DFT results

BaCaSi (Pnma) (start: HSE06) was studied in G₀W₀@HSE06 with spin-orbit coupling, where its calculated E_gap equals 0.84 eV.